Compound & Case & Functional & Remark & Result \\
\hline
a-Ga$_2$O$_3$ & O atom (bonded to 3 Ga; 2.86 Å from the defect) (the lower in coupling of 2 such) at interstitial H (charge +1; as a hydroxyl; nearest metals Ga at 2.5 Å, Ga at 2.5 Å, Ga at 2.8 Å, Ga at 2.9 Å and Ga at 3.2 Å) & LAK on r2SCAN geometries & such values missed their lab check; a learned potential made the glass; includes a lasting rearrangement of the glass & ¹⁷O quadrupolar coupling constant C_Q 4.84 MHz \\
amorphous In-Ga-Zn oxide (In:Ga:Zn = 1:2:1) & O atom (bonded to 2 In and 2 Ga; 3.77 Å from the defect) at interstitial H (charge -1; as H on metal; nearest metals Ga at 1.6 Å, Ga at 1.8 Å, Ga at 2.8 Å, In at 3.0 Å and Ga at 3.2 Å) & r2SCAN & such values missed their lab check; a learned potential made the glass; usually not the lowest form at this charge & ¹⁷O quadrupolar coupling constant C_Q -2.13 MHz; quadrupolar asymmetry 0.20 \\
Ga-Zn-O in the amorphous phase (Ga:Zn at. ratio 2:1) & O atom (neighbours Ga at 1.87 Å (which has 3 O), Ga at 1.88 Å (5 O), Ga at 1.98 Å (5 O); 3.06 Å from the defect) at an O vacancy (charge 0; the missing O was bonded to 3 Ga; nearest metals Ga at 1.4 Å, Ga at 1.6 Å, Ga at 2.0 Å, Zn at 3.4 Å and Ga at 3.5 Å) & HSE06 on r2SCAN geometries & such values missed their lab check; a learned potential made the glass & ¹⁷O quadrupolar coupling constant C_Q 5.09 MHz; quadrupolar asymmetry 0.56 \\
In-Zn-O in the amorphous phase (In:Zn at. ratio 2:1) & O atom (bonded to 3 In and 1 Zn; 2.90 Å from the defect) at an O vacancy holding one H (charge -1; as H on metal; the missing O was bonded to 3 In and 1 Zn; nearest metals In at 1.9 Å, In at 2.1 Å, In at 2.6 Å, Zn at 2.7 Å and In at 2.9 Å) & HSE06 on r2SCAN geometries & such values missed their lab check; a learned potential made the glass; it may ionize in a larger cell; metals trap two of the electrons, and in HSE06 such forms are almost never as stable as charge +1; the sign means little, as η is near 1 & ¹⁷O quadrupolar coupling constant C_Q 2.15 MHz \\
a-In$_2$O$_3$ & O atom (neighbours In at 2.10 Å (which has 5 O), In at 2.15 Å (6 O), In at 2.23 Å (6 O); 1.64 Å from the defect) at an O vacancy holding one H (charge +1; as H on metal; the missing O was bonded to 4 In; nearest metals In at 2.3 Å, In at 2.4 Å, In at 2.5 Å, In at 2.5 Å and In at 3.0 Å) & LAK on r2SCAN geometries & such values missed their lab check; a learned potential made the glass & ¹⁷O quadrupolar coupling constant C_Q 3.19 MHz; quadrupolar asymmetry 0.34 \\
amorphous In-Ga-Zn-O (In:Ga:Zn = 1:4:1) & O atom (bonded to 1 In and 2 Ga; 3.57 Å from the defect) at an O vacancy (charge 0; the missing O was bonded to 1 In and 2 Ga; nearest metals Ga at 1.3 Å, In at 1.9 Å, Ga at 2.0 Å, Zn at 3.3 Å and Ga at 3.4 Å) & r2SCAN & such values missed their lab check; a learned potential made the glass & ¹⁷O quadrupolar coupling constant C_Q 5.22 MHz; quadrupolar asymmetry 0.23 \\
amorphous In-Ga oxide (In:Ga = 1:5) & O atom (bonded to 3 Ga; 3.01 Å from the defect) at an O vacancy (charge 0; the missing O was bonded to 3 Ga; nearest metals Ga at 1.7 Å, Ga at 2.2 Å, Ga at 2.2 Å, Ga at 3.4 Å and Ga at 3.5 Å) & r2SCAN & such values missed their lab check; a learned potential made the glass; includes a lasting rearrangement of the glass & ¹⁷O quadrupolar coupling constant C_Q 4.65 MHz; quadrupolar asymmetry 0.40 \\
amorphous In-Ga-Zn oxide (In:Ga:Zn = 3:1:1) & O atom (bonded to 3 In; 3.43 Å from the defect) at interstitial H (charge -1; as a hydroxyl; nearest metals In at 2.4 Å, In at 2.7 Å, In at 2.7 Å, In at 3.0 Å and Ga at 3.2 Å) & LAK on r2SCAN geometries & such values missed their lab check; a learned potential made the glass; the structure isn't a minimum in HSE06; it may ionize in a larger cell; metals trap two of the electrons, and in HSE06 such forms are almost never as stable as charge +1 & ¹⁷O quadrupolar coupling constant C_Q 3.33 MHz \\
amorphous Ga-Zn oxide (Ga:Zn = 1:5) & O atom (bonded to 1 Ga and 3 Zn; 2.71 Å from the defect) at interstitial H (charge +1; as a hydroxyl; nearest metals Zn at 2.4 Å, Zn at 2.5 Å, Zn at 2.6 Å, Zn at 2.6 Å and Ga at 2.8 Å) & LAK on r2SCAN geometries & such values missed their lab check; a learned potential made the glass & ¹⁷O quadrupolar coupling constant C_Q 3.25 MHz \\
Ga-Zn-O in the amorphous phase (Ga:Zn at. ratio 5:1) & O atom (bonded to 3 Ga at 1.82 to 2.00 Å), no defects, quench #3 & LAK on r2SCAN geometries & such values missed their lab check; a learned potential made the glass & ¹⁷O quadrupolar coupling constant C_Q 3.30 MHz \\
In-Ga-O in the amorphous phase (In:Ga at. ratio 1:1) & O atom (bonded to 2 In and 1 Ga; 2.87 Å from the defect) at an O vacancy with one H 2.6 Å away (charge -1; as H on metal; the missing O was bonded to 2 In and 1 Ga; the metals nearest to the vacant site are Ga at 1.6 Å, In at 1.9 Å, In at 2.0 Å, Ga at 3.6 Å and In at 3.7 Å) & HSE06 on r2SCAN geometries & such values missed their lab check; a learned potential made the glass; metals trap two of the electrons, and in HSE06 such forms are almost never as stable as charge +1 & ¹⁷O quadrupolar coupling constant C_Q 4.88 MHz \\
amorphous In-Ga-Zn-O (In:Ga:Zn = 10:1:1) & O atom (bonded to 3 In and 1 Ga; 3.39 Å from the defect) at an O vacancy holding one H (charge -1; as H on metal; the missing O was bonded to 4 In; nearest metals In at 2.0 Å, In at 2.0 Å, In at 2.5 Å, In at 2.5 Å and Zn at 3.4 Å) & HSE06 on r2SCAN geometries & such values missed their lab check; a learned potential made the glass; it may ionize in a larger cell; metals trap two of the electrons, and in HSE06 such forms are almost never as stable as charge +1 & ¹⁷O quadrupolar coupling constant C_Q 1.97 MHz \\
amorphous In-Ga-Zn oxide (In:Ga:Zn = 2:1:1) & O atom (bonded to 3 In and 1 Ga at 1.82 to 2.53 Å), defect-free, quenched sample 8 & LAK on r2SCAN geometries & such values missed their lab check; a learned potential made the glass & ¹⁷O quadrupolar coupling constant C_Q -4.24 MHz \\
amorphous In-Ga oxide (In:Ga = 2:1) & O atom (bonded to 2 In and 1 Ga at 1.87 to 2.19 Å), defect-free, quenched sample 3 & LAK on r2SCAN geometries & such values missed their lab check; a learned potential made the glass & ¹⁷O quadrupolar coupling constant C_Q 3.36 MHz \\
amorphous In-Ga-Zn-O (In:Ga:Zn = 3:2:1) & O atom (bonded to 2 In and 1 Ga; 2.74 Å from the defect) at interstitial H (charge +1; as a hydroxyl; nearest metals Zn at 2.4 Å, Ga at 2.5 Å, Zn at 2.5 Å, In at 2.9 Å and In at 3.1 Å) & HSE06 on r2SCAN geometries & such values missed their lab check; a learned potential made the glass & ¹⁷O quadrupolar coupling constant C_Q 4.58 MHz \\
a-InGaZnO$_4$ model prepared by cooling at 3 K/ps & O atom (bonded to 1 In, 1 Ga and 2 Zn; 3.28 Å from the defect) at an O vacancy (charge 0; the missing O was bonded to 2 In and 1 Ga; nearest metals In at 1.4 Å, In at 2.3 Å, Ga at 2.4 Å, In at 3.1 Å and Zn at 3.2 Å) & LAK on r2SCAN geometries & such values missed their lab check; a learned potential made the glass & ¹⁷O quadrupolar coupling constant C_Q -1.98 MHz \\